First-principles data

Ba2ZrTiO6 (space group Fm-3m) by hybrid DFT (HSE06) -> calculated minimum direct energy gap 3.89 eV
LiBiTeO6 (space group R3) by hybrid DFT (HSE06) -> calculated minimum direct energy gap 2.83 eV
Be2TeSe (space group R3m) by hybrid DFT (HSE06) -> calculated minimum direct energy gap 3.23 eV
ReO3F (space group Cmc2_1) by r2SCAN+rVV10 -> calculated minimum direct energy gap 3.22 eV
BaCu4Se3 (space group R-3m) by hybrid DFT (HSE06) -> calculated minimum direct energy gap 0.60 eV
BaAsS3 (space group P21/c) by hybrid DFT (HSE06) -> calculated minimum direct energy gap 2.71 eV
HgCd2Br4Cl2 (space group R-3m) by hybrid DFT (HSE06) -> calculated minimum direct energy gap 3.15 eV
tetragonal CsSnBr3 by hybrid DFT (HSE06) -> calculated minimum direct energy gap 0.92 eV